Crystal & Space group & Theory & Cohesive energy by the RPA [eV per atom] \\
\hline
strontium hafnium titanium oxide (Sr$_{4}$HfTiO$_{8}$) & P4/mbm, #127 & the RPA on formation and cohesion (on r²SCAN's orbitals) & 6.01 \\
zirconium iridium antimonide (ZrIrSb) & F-43m, #216 & the RPA on formation and cohesion (on r²SCAN's orbitals) & 6.35 \\